Computed values

hexagonal Ru10CuPd (No. 187) by MACE-MPA-0 (machine-learned potential) → volume 13.9 Å³ per atom